First-principles data

* orthorhombic Hf5ZrRu6 (space group Cmmm), neutral Ru(Hf) center (site 2 of 3), supercell size: 36 atoms, reference: pure elements: BEEF-vdW (remark: doubtful: it includes the strain energy of another functional's geometry) formation energy 2.8 eV
* C15 NbCr2 (space group Fd-3m), Sb(Cr) center, substituted fraction x = 1/16: PET-OMat-S (machine-learned potential) substitution energy 0.2 eV
* tetragonal AuAsO4 (space group I-4), (100) facet, 9.0 Å thick layer: r2SCAN surface energy 0.5 J/m²
* Mg8SiGe3 (space group Pm-3m): r2SCAN electron effective mass 0.24 electron masses
* TiTaMo2 (space group P4/mmm), neutral Mo-on-Ta antisite, 32-atom cell, from the pure elements: BEEF-vdW (remark: doubtful: it includes the strain energy of another functional's geometry) formation energy -0.1 eV
* Sr6SeTe5 (space group C2/m), (010) surface, 6.9 Å film: GW (G0W0@PBEsol) calculated smallest direct gap 2.505 eV
* rhombohedral Ni5Sn (space group R32), Zn(Ni) center (next to 9 Ni and 3 Sn), substituted fraction x = 1/20: TM (remark: doubtful: the average over energy may be far from the value at the Fermi level itself, and can even change the other way) density of states within about 0.4 eV of the Fermi level 1.234 states/eV per atom
* monoclinic Ag2HgBr2I2 (space group P2), neutral Hg(i) center, cell size N_atoms = 28: HSE06 (remark: doubtful) calculated widest gap near the Fermi level 1.736 eV
* FePt3 (space group P4/mmm), Ir substituting for Fe, 1 in 8: TASK density of states within about 0.4 eV of the Fermi level 0.766 states/eV per atom, spin polarisation near the Fermi level -1.15 %, net spin moment of the cell 3.957 μB, largest spin moment on one atom 3.705 μB
* orthorhombic ordered Ga0.75Al0.25As (space group Pmm2), Ge(Ga) center (site 2 of 2), substituted fraction x = 1/12: r2SCAN (remark: doubtful) substitution energy 1.8 eV
* trigonal Hf3Ta2NbC6 (space group P3m1), substitutional vanadium impurity at the Ta site (site 1 of 2), substituted fraction x = 1/6: r2SCAN density of states within about 0.4 eV of the Fermi level 0.251 states/eV per atom
* tetragonal In2GaAsSb2 (space group I-4m2), Zn(In) center, substituted fraction x = 1/10: LDA (remark: doubtful: it includes the strain energy of another functional's geometry) substitution energy 0.4 eV
* Cu2CdSiS2Se2 (space group C2), Hg substituting for Cd, 1 in 4: r2SCAN lattice constant a 11.88 Å, lattice constant b 5.595 Å, lattice constant c 5.604 Å, mean distance from the doped site to its 4 nearest neighbours 2.628 Å, change in volume per atom 0.165 %
* Nb2Se, thin (100)-oriented layer, ca. 14 Å thick, outermost niobium exchanged for antimony: HSE06 (remark: doubtful: this k-mesh is coarse for a metal) work function 4.2 eV
* HfTaNb2S8, isolated sheet: r2SCAN lattice constant a 3.451 Å, lattice constant b 11.96 Å, height between the outermost atoms 3.109 Å
* tetragonal BaMgGa3 (space group I-4m2), (100) facet, 13.5 Å thick layer: PET-OMAD-S (machine-learned potential) surface energy 0.7 J/m²